With r²SCAN+rVV10, we obtain for the reaction HCl(g) → Cl(surface) + 1/2 H2(g) on silicon (100) surface, initially bare with p(2×2) buckled dimers, with 13.5 × 10¹⁴ Cl atoms/cm² adsorbed (1.18 nm² cell) (remark: this method missed its lab check on metals; a rebuilt layer, which a real surface needn't reach) an average reaction energy from zero to this coverage of -1.26 eV.

With rev-vdW-DF2//r²SCAN+rVV10, we obtain for the reaction O(surface) + 2 HF(g) → 2 F(surface) + H2O(g) on fluorinated α-Al2O3 (0001) slab, 15.3 bridging F per nm², 4.4 O per nm² replaced by 2 F each (1.37 nm² cell) (remark: not checked against measurements; a rebuilt layer, which a real surface needn't reach) an average reaction energy from zero to this coverage of -0.65 eV and an average ΔE of reaction over the coverage range from 2.9 per nm² to the present coverage of -0.99 eV.

With r²SCAN+rVV10, we obtain for the reaction HF(g) → F(surface) + 1/2 H2(g) on initially bare Al(111), after adsorbing 29.0 F per nm² (0.83 nm² cell) (remark: this method missed its lab check; a rebuilt layer, which a real surface needn't reach) an average reaction energy from zero to this coverage of -2.14 eV.

Calculations on the reaction HCl(g) → HCl(surface, split or whole) on previously adsorbate-free (10-10) face of GaN loaded with 1.0 HCl per square nanometer (0.99 nm² cell) with HSE06//r²SCAN+rVV10 (remark: not checked against measurements) yield an average reaction energy from zero to this coverage of -2.95 eV.

With HSE06//r²SCAN+rVV10, we obtain for the reaction O(surface) + Cl2(g) → 2 Cl(surface) + 1/2 O2(g) on surface of amorphous InGaZnO4, initially clean, on which O atoms at an areal density of 1.7 nm⁻² have each been replaced with 2 Cl (1.16 nm² cell) (remark: not checked against measurements; one patch of a glass that a learned potential made) an average reaction energy from zero to this coverage of -1.99 eV.

Calculations on the reaction F(g) → F(surface) on germanium (100) surface, initially bare with p(2×2) buckled dimers, with 3.1 × 10¹⁴ F atoms/cm² adsorbed (1.28 nm² cell) with r²SCAN+rVV10 (remark: this method missed its lab check on metals) yield an average reaction energy from zero to this coverage of -4.64 eV.

With rev-vdW-DF2//r²SCAN+rVV10, we obtain for the reaction OH(surface) + HCl(g) → Cl(surface) + H2O(g) on m-HfO2(-111) with 2.3 terminal and 2.3 bridging OH nm⁻², after Cl substitution of 1.5 OH nm⁻² (1.31 nm² cell) (remark: not checked against measurements) an average reaction energy from zero to this coverage of -0.46 eV and an average ΔE of reaction over the coverage range from 0.8 per nm² to the present coverage of -0.48 eV.

Calculations on the reaction NH3(g) → N(surface) + 3/2 H2(g) on initially bare Ru(0001), after adsorbing 11.9 N per nm² (0.76 nm² cell) with rev-vdW-DF2//r²SCAN+rVV10 (remark: r2SCAN+rVV10 missed its lab check; a rebuilt layer, which a real surface needn't reach) yield an average reaction energy from zero to this coverage of 0.55 eV.

With rev-vdW-DF2//r²SCAN+rVV10, we obtain for the reaction HF(g) → F(surface) + 1/2 H2(g) on Cu(110) surface carrying 2.8 adsorbed fluorine atoms per nm², with no termination before adsorption (0.72 nm² cell) (remark: r2SCAN+rVV10 missed its lab check) an average reaction energy from zero to this coverage of -0.43 eV.

Calculations on the reaction N(surface) + 3/2 Cl2(g) → 3 Cl(surface) + 1/2 N2(g) on initially bare AlN(10-10) after substitution of 1.1 N per nm², each by 3 Cl (0.93 nm² cell) with HSE06//r²SCAN+rVV10 (remark: not checked against measurements) yield an average reaction energy from zero to this coverage of -6.84 eV.

With r²SCAN+rVV10, we obtain for the reaction OH(surface) + HBr(g) → Br(surface) + H2O(g) on m-ZrO2(-111) with 4.5 bridging OH nm⁻², after Br substitution of 4.5 OH nm⁻² (1.33 nm² cell) (remark: not checked against measurements) an average reaction energy from zero to this coverage of -0.38 eV and an average ΔE of reaction over the coverage range from 3.0 per nm² to the present coverage of -0.05 eV.

With rev-vdW-DF2//r²SCAN+rVV10, we obtain for the reaction Cl(g) → Cl(surface) on Mo(110) surface carrying 7.2 adsorbed chlorine atoms per nm², with no termination before adsorption (0.84 nm² cell) (remark: r2SCAN+rVV10 missed its lab check) an average reaction energy from zero to this coverage of -4.30 eV.

Calculations on the reaction S(surface) + 2 H2O(g) → 2 O(surface) + H2S(g) + H2(g) on monolayer MoS2, after replacing 0.7 S per nm² by 2 O each (1.40 nm² cell) with HSE06//r²SCAN+rVV10 (remark: not checked against measurements) yield an average reaction energy from zero to this coverage of 3.67 eV.

Calculations on the reaction F(g) → F(surface) on initially bare NiSi(010), in the setting Pnma, whose b is the shortest axis, after adsorbing 7.1 F per nm² (1.13 nm² cell) with rev-vdW-DF2//r²SCAN+rVV10 (remark: not checked against measurements; a rebuilt layer, which a real surface needn't reach; the starting surface has a lower form) yield an average reaction energy from zero to this coverage of -5.35 eV.

Calculations on the reaction HF(g) → F(surface) + 1/2 H2(g) on initially bare RuAl(110), after adsorbing 23.9 F per nm² (1.00 nm² cell) with RPBE//r²SCAN+rVV10 (remark: r2SCAN+rVV10 missed its lab check; a rebuilt layer, which a real surface needn't reach; r2SCAN+rVV10's magnetism here may be an artefact) yield an average reaction energy from zero to this coverage of -0.96 eV.

With r²SCAN+rVV10, we obtain for the reaction Cl(surface) + HF(g) → F(surface) + HCl(g) on Si0.5Ge0.5(100)-(2×1), one Cl on each dimer atom, with 0.8 Cl nm⁻² subsequently substituted by F (1.23 nm² cell) (remark: this method missed its lab check on metals; one random arrangement of the alloy) an average reaction energy from zero to this coverage of -0.17 eV.